First-principles data

formula  space group  theory  volume [Å³ per atom]
ZrHf₂CaN₄  R3̄m, rhombohedral  r2SCAN  12.4
AlCo₃Ta₂  R3̄m, rhombohedral  r2SCAN  13.2